DFT results

model 2 of the SiO2/Si(001) interface, Si atom (bonded to 1 H at 1.48 Å, 1 O at 1.62 Å and 2 Si at 2.30 to 2.31 Å; bonded to the added H; 2.3 Å into the Si from the interface) at a regular Si-Si bond with added H (charge 0; spin moment 1 μB; 1.8 Å into the Si from the interface) in a stack
functional: HSE06 ΔSCF
remark: atoms' shifts narrowly missed their lab check; one small model of the interface; the mean of any spin-split line; atoms move off their sites; the passivant doesn't stay bonded at the defect; the named bond stays whole, and another breaks; the frozen core made Si's shifts 12% too large in test molecules
Si 2p CLS vs. the same atom with the defect absent: -0.41 eV